First-principles data

GaLaNi (11-20) surface [P63/mmc], 8.5 Å thick film by HSE → work function 3.56 eV